Simulation summary

Formula	Symmetry	Theory	Distance to the next valence band [eV]
Ba2BiTaO6	C2/m	DFT (r2SCAN)	1.44
orthorhombic NaInSeS	I212121	r2SCAN+rVV10	0.34
triclinic C10H14B2CdCl4N2O4	P-1	r2SCAN+rVV10	0.00
AgBiPdS3	P212121	DFT (r2SCAN)	0.00
triclinic AuGe12Si16P3	P1	DFT (r2SCAN)	0.03
monoclinic Sr2Ag2ZrS5	C2/m	DFT (r2SCAN)	0.31
HfZr2Au4Sn4	I-42m	DFT (r2SCAN)	0.38
LiTaO3	P213	DFT (r2SCAN)	0.00